{"compound": "Fr1 La1 S2", "space_group": "R-3m, rhombohedral", "method": "r2SCAN+rVV10", "effective mass of conduction electrons within the a–b plane [m_0]": 0.54, "me*[001] [m_0]": 0.60}